Calculated properties

Ba2MgZrSe5 (barium magnesium zirconium selenide) (Cmc21), at 300 kelvin by r2SCAN+rVV10 -> frequency below which phonons contribute 50% of κ_L in 100 nm grains 41 cm⁻¹, frequency below which phonons contribute 90% of κ_L in 100 nm grains 98 cm⁻¹